First-principles data

r2SCAN predicts that Al2InB3Sb5As (space group P1) has an energy of mixing from Al2InB3Sb6 and Al2InB3As6 in the Cm structure of -41.24 meV/atom.